At the DFT-PBEsol level, Rh3AgCu4 [P2/m] shows a theoretical density of 10.77 g/cm3, an avg. NN distance r$_{NN}$ of 2.562 angstrom, a cell length a of 5.361 angstrom, a lattice constant b of 2.675 angstrom, a lattice constant c of 7.211 angstrom and a lattice parameter β (conventional cell) of 90.63 °. According to DFT-r2SCAN, ZrLuNO$_2$ [Imma] has a theoretical density of 7.978 g/cm3, an avg. NN distance r$_{NN}$ of 2.137 angstrom, a cell length a of 5.665 angstrom, a lattice constant b of 8.216 angstrom, a lattice constant c of 5.583 angstrom and an average Zr-site bond length (6 nearest neighbors) of 2.129 angstrom. At the DFT-r2SCAN level, MnRuLaSi$_2$ [F222] shows a theoretical density of 6.498 g/cm3, an avg. NN distance r$_{NN}$ of 2.565 angstrom, a cell length a of 5.793 angstrom, a lattice constant b of 10.51 angstrom and a lattice constant c of 17.69 angstrom. At the DFT-PBEsol level, Co$_5$Ir$_2$Ni$_3$ [P3m1] shows a theoretical density of 12.42 g/cm3, an avg. NN distance r$_{NN}$ of 2.457 angstrom, a cell length a of 2.567 angstrom, a lattice constant c of 20.04 angstrom and an average Ni-site bond length (12 nearest neighbors) of 2.530 angstrom.